| compound | theory | remark | result |
|---|---|---|---|
| Im-3m Nb(110) on Pna21 BiInO3(100) | r2SCAN+rVV10 | this method failed a lab check: work of separation | W_sep 3.59 J/m2 |
| CaCd2Sb2 (10-11) on MgO (100) | r2SCAN+rVV10 | - | W_sep 0.413 J/m2; shortest interatomic distance across the interface 2.40 Å; interface dipole barrier 0.639 eV |
| CaNb2O6 (110) on CaHBr (001) | r2SCAN+rVV10 | - | W_sep 0.369 J/m2; shortest interatomic distance across the interface 2.56 Å; interface dipole barrier -0.0574 eV |
| TiAl (101) in contact with CaO (001) | r2SCAN+rVV10 | this method failed a lab check: a work of adhesion's change between two substrates | W_sep 1.06 J/m2; W_adh (upper limit 2 × metal surface energy) 1.06 J/m2; contact angle θ 119 ° |
| MnO2 (100) on CsGeI3 (11-20) | r2SCAN+rVV10 | - | W_sep 0.409 J/m2; shortest interatomic distance across the interface 2.83 Å; interface dipole barrier 1.24 eV |
| bilayer of Ta2NiS6 | r2SCAN+rVV10 | this method failed a lab check: work of separation | work of separation W_sep 0.325 J/m2 |
| Pcca BiGaO3(001) on P21/c La2Si2O7(011) | r2SCAN+rVV10 | - | W_sep 0.769 J/m2; shortest interatomic distance across the interface 2.31 Å; interface dipole barrier 0.348 eV |
| Ti3Al (0001) on Ti2AlC (0001) | r2SCAN+rVV10 | - | W_sep 4.46 J/m2; shortest interatomic distance across the interface 2.69 Å; work function difference (Ti3Al minus Ti2AlC) -0.363 eV |
| PtS2 (0001) on rhombohedral GeTe (11-20) | r2SCAN+rVV10 | - | W_sep 0.328 J/m2; shortest interatomic distance across the interface 3.22 Å; interface dipole barrier 0.395 eV |
| BaMgF4 (010) on WS2 (0001) | r2SCAN+rVV10 | - | W_sep 0.311 J/m2; shortest interatomic distance across the interface 2.95 Å; interface dipole barrier -0.210 eV |
| TaC (100) on HgI2 (001) | r2SCAN+rVV10 | this method failed a lab check: work of separation | W_sep 0.552 J/m2 |
| Pmc21 ScAlN2(110) [wurtzite (10-10)] on F-43m AlP(110) | r2SCAN+rVV10 | - | W_sep 1.41 J/m2; shortest interatomic distance across the interface 1.75 Å; interface dipole barrier -2.23 eV |
| Ca3WO6 (001) on SrS2 (112) | r2SCAN+rVV10 | - | W_sep 0.920 J/m2; shortest interatomic distance across the interface 2.40 Å; interface dipole barrier -0.0611 eV |
| In (001) on TaRu (101) | r2SCAN+rVV10 | - | W_sep 2.39 J/m2; shortest interatomic distance across the interface 2.83 Å; work function difference (In minus TaRu) -0.652 eV |
| AlN (10-10) on SnO2 (110), coincidence cell 3 | r2SCAN+rVV10 | - | W_sep 1.80 J/m2; shortest interatomic distance across the interface 1.74 Å; interface dipole barrier -1.19 eV |
| RuGa2 (001) on InP (111)A, coincidence cell 2 | r2SCAN+rVV10 | - | W_sep 1.96 J/m2; shortest interatomic distance across the interface 2.25 Å; interface dipole barrier -0.538 eV |